crystal & space group & case & method & remark & result & expt. \\
\hline
HgP2 & P43212 & - & GLLB-SC & - & conduction-band effective mass 0.21 mₑ & - \\
GeBi3SbTe7 & P3m1 & - & LDA & doubtful: the gap is so narrow that the bands may be inverted & hole effective mass (harmonic mean over directions) 0.060 mₑ & - \\
RuSe₂ (ruthenium diselenide) & Pnnm, orthorhombic & - & PBEsol & - & conduction-band effective mass 0.50 mₑ & - \\
In₃NPAs & P3m1, trigonal & +0.75% uniaxial strain along [0001] & PBE+D3(BJ) & - & density of states within about 0.2 eV of the Fermi energy 0.124 states/eV per atom; elastic strain energy 0.462 meV atom⁻¹; σ_uniaxial (tensile > 0) 0.816 GPa & - \\
TaNbC & P-3m1 & -1.5% biaxial strain in the (11-20) plane & PBE & doubtful & elastic strain energy 9.263 meV atom⁻¹ & - \\
alpha-lithium aluminate & R3̄m, rhombohedral & +2% biaxial strain in the (0001) plane & PBE & - & softest optical mode frequency at q = 0 (negative if unstable) 216.4 1/cm & - \\
orthorhombic tridymite (SiO2) & C2221 & - & HSE06@PBE & - & calculated E_g 7.41 eV & SiO2 (quartz, P3121): band gap 9.0 eV (approximate) \\
GeTiO₃ & P4mm, tetragonal & - & PBEsol & - & volume per atom 12.3 A^3/atom & - \\
IrCu₂Ni & P3m1, trigonal & - & PBEsol & - & net magnetization 0.17 μB/atom & - \\
B₄Ge & R3̄m, rhombohedral & - & PET-OMat-S (machine-learned potential) & - & formation energy per atom 0.32 eV atom⁻¹ & - \\
MgCdF₄ & Cmmm, orthorhombic & +1.5% biaxial strain in the (010) plane & HSE06 & - & calculated E_g 6.25 eV & - \\
CaMnFeP2 & I-4m2 & - & PBE & - & density of states within about 0.2 eV of the Fermi energy 0.706 states/eV per atom; spin polarization P close to the Fermi level -47.27 %; largest local spin magnetic moment μ_spin 0.911 μB & - \\